DFT results

MACE-MPA-0 (machine-learned potential) predicts that a Ni-on-Pd substitution in Ag₂PdY₃ (#123) (substitution level 1/4) has a substitution energy E_sub of 1.13 eV.

r²SCAN gives the (1 0 1) surface plane of CdO (cadmium monoxide) (#140) (8.0-Å-thick slab) an ionisation energy of 5.48 eV.

GAM predicts that a Ni-on-Co substitution in CoCr₃Nb₂ (#166) (substitution level 1/4) has a mean density of states in a window of roughly ±0.4 eV centred on EF of 1.351 states/eV per atom.

DFT-LDA predicts that Pd₅Ca₆ (#12) has a mean density of states in a window of roughly ±0.4 eV centred on EF of 0.390 states/eV per atom.

WC gives the Ag₂PtY (1 0 0) surface (#139) (6.0-Å-thick slab) (remark: doubtful: it includes the strain energy of another functional's geometry) an E_surf of 1.76 J m-2.

r²SCAN gives NiPdY₄ (#15) a cell volume per atom of 25.6 A^3/atom.

GGA-PBEsol gives V substituting for Si in orthorhombic Ba2SiO4 (Pnma) (1 in 4) a cell spin magnetic moment of 1 Bohr magnetons and a maximum site-projected spin moment of 0.654 Bohr magnetons.

r²SCAN gives the NiRuMo₂ (1 0 0) surface (#139) (7.6-Å-thick slab) an average nearest-neighbor distance ⟨dNN⟩ of 2.574 Å, a slab thickness d between the centres of the outermost atoms of 5.543 Å and a shortest interatomic distance of 2.556 Å.

HSE predicts that Zn₂TiMg (#123) has a mean density of states in a window of roughly ±0.4 eV centred on EF of 0.403 states/eV per atom.

r²SCAN predicts that the (110) surface of La2InGa (Fm-3m) (13.5 Å film) has a work function φ of 3.12 eV.

r²SCAN gives Cu substituting for Si (10-fold site) in Ta5Si3 (Fmmm) (1 in 12) a mean density of states in a window of roughly ±0.4 eV centred on EF of 0.282 states/eV per atom.

HSE gives the Zn₂Ag₃Mg₃ (1 0 0) surface (#71) (8.3-Å-thick slab) (remark: doubtful) a mean density of states in a window of roughly ±0.2 eV centred on EF of 0.190 states/eV per atom.

r²SCAN predicts that a sheet of Mo₄TiS₈Se₂ (#8) (2-layer) (remark: doubtful) has a work function φ of 5.78 eV.

HSE03 gives an Al-on-Ga substitution (7-fold site) in Ga₂Ba₄O (#11) (substitution level 1/8) a mean density of states in a window of roughly ±0.4 eV centred on EF of 0.668 states/eV per atom.

r2SCAN+D3(BJ) gives TiSe₂S (#11) a mixing enthalpy with respect to P21/m TiS₃ and P21/m TiSe₃ of 7.628 meV atom⁻¹.

GGA-PBEsol gives BaAs (#189) (remark: doubtful: the gap is so narrow that the bands may be inverted) a conduction-band effective mass of 0.25 mₑ.